Computed values

* hexagonal W2TiMoTe8 (P-6m2, hexagonal): r²SCAN+rVV10 (remark: without LO-TO splitting) maximum zone-center phonon frequency (no LO-TO splitting) 299 cm⁻¹